formula & case & method & remark & thermodynamically stable charge state with E_F at the 4H-SiC valence band maximum [e] & stable charge state at the CBM of 4H-SiC [e] \\
\hline
interstitial H near the interface of nitrided SiO2 on the polar faces of 4H-SiC & 1.2 Å into the amorphous SiO2 from interface 2, the C face, (000-1), of 4H-SiC against nitrided SiO2, bonded to 1 N at charge +1, bonded to 1 O at charge -1 & TASK & one site in one model; shallow levels aren't counted; the H stays a proton, with its electrons on the stack's own atoms; its depth differs with its charge & 1 & -1 \\